Calculated properties

With HSE, we obtain for PbSrCu2Lu2S6 (space group Amm2, no. 38) (uniaxial strain ε = +1.5% along [100]) a distance from Sr to its farthest first-shell neighbor of 3.085 Å and a mean strain normal to the load axis of -0.307 %.
With r²SCAN, we obtain for BiInHg2Sr (space group C2/m, no. 12) (under biaxial strain of +1% in the (010) plane) a distance from Sr to its farthest first-shell neighbor of 3.937 Å and a perpendicular strain ε⊥ along the (010) normal of -1.177 %.
With r²SCAN, we obtain for HgSrGeSe4 (space group Ama2, no. 40) a distance from Sr to its farthest first-shell neighbor of 3.331 Å.
Calculations on Sn4PtIrCaSr (space group Amm2, no. 38) (under biaxial strain of -1% in the (001) plane) with r²SCAN yield a distance from Sr to its farthest first-shell neighbor of 3.662 Å and a perpendicular strain ε⊥ along the (001) normal of 1.016 %.
Calculations on SrCa2MoN4 (space group Pmn21) with HSE yield a distance from Sr to its farthest first-shell neighbor of 2.941 Å.
With HSE, we obtain for Sc2SrS3O (space group Cmc2_1, no. 36) (under biaxial strain of +2.25% in the (001) plane) a distance from Sr to its farthest first-shell neighbor of 3.331 Å and a perpendicular strain ε⊥ along the (001) normal of -1.227 %.
Calculations on AuSrO2 (space group C2/m, no. 12) (uniaxial strain ε = -1.5% along [010]) with HSE yield a distance from Sr to its farthest first-shell neighbor of 2.584 Å and a mean strain normal to the load axis of 0.347 %.
Calculations on MnSr2O3 (space group C2/c, no. 15) (under biaxial strain of +1% in the (001) plane) with r²SCAN (remark: not the ground state) yield a distance from Sr to its farthest first-shell neighbor of 2.786 Å and a perpendicular strain ε⊥ along the (001) normal of -0.812 %.
With GGA-PBEsol, we obtain for SrP6 (space group Fddd, no. 70) (at 4 gigapascals) a distance from Sr to its farthest first-shell neighbor of 3.120 Å and a relative volume change of -7.496 %.
Calculations on Sr12Si3GeO4 (space group Pm) (+3% uniaxial strain along [001]) with r²SCAN yield a distance from Sr to its farthest first-shell neighbor of 2.617 Å and a mean strain normal to the load axis of -0.604 %.
With r²SCAN, we obtain for ordered Ba0.5Sr0.5RuO3 (space group Imm2, no. 44) a distance from Sr to its farthest first-shell neighbor of 3.097 Å.
With HSE, we obtain for SnAg2SrS3Se (space group P1, no. 1) (uniaxial strain ε = -1.5% along [010]) a distance from Sr to its farthest first-shell neighbor of 3.453 Å and a mean strain normal to the load axis of 0.525 %.
With GGA-PBEsol, we obtain for Cu2SrO3 (space group Pmmn, no. 59) (at 20 gigapascals) a distance from Sr to its farthest first-shell neighbor of 2.471 Å and a relative volume change of -15.18 %.